Computed values

Crystal  Space group  Case  Theory  Remark  E_vac − EF [eV]
CaRu2C2  I4/mmm  (100) surface, 7.5 Å film  HSE06  -  4.45
Mg2PdSn2(001) surface  I41/amd  19.6 Å thick film  HSE06  -  4.05
LaAg2Sn2(100) surface  I4/mmm  4.5 Å thick film  HSE06  -  4.06
Hf4InC2Sb  -  (11-20)-oriented slab, thickness ≈ 8 Å, indices referred to the ordered cell, Bi substituted for the outermost Sb  HSE06  -  3.66
Y2Nb2C3(110) surface  C2/m  9.7 Å thick film  WC  -  1.99
Rh5Co  P-3m1  (10-10) surface, 4.6 Å film  PBEsol  -  5.02
HfZr2TiN2(010) surface  Amm2  7.6 Å thick film  PBEsol  -  3.38
SrPdP(100) surface  I41md  8.4 Å thick film  PBEsol  -  3.25
YCu2Ga2(100) surface  P4/nmm  8.1 Å thick film  HSE06  -  4.10
La3Ta2N6  I4/mmm  (101) surface, 4.0 Å film  HISS  -  2.48
CaScZnGa(110) surface  F-43m  7.3 Å thick film  r2SCAN+SOC  -  3.60
MgLaGa2Al(100) surface  I-4m2  4.3 Å thick film  LDA  -  3.64
V2IrTe6(110) surface  C2/m  7.7 Å thick film  HSE06  -  5.29
ScNi2Al2  P4/nmm  (100) surface, 5.7 Å film  r2SCAN  -  4.24
SrMgAg  -  (100) film, about 9 Å thick (on the ordered crystal's own axes), with Hg for the outermost Ag  HSE12+SOC  -  3.05
BaNi3(11-20) surface  R-3m  6.1 Å thick film  HSE06  doubtful  2.63